Simulation summary

Formula; Space group; Theory; Enthalpy of formation [eV atom⁻¹]
BaSr2Ga4O9; R32; PBEsol; -2.24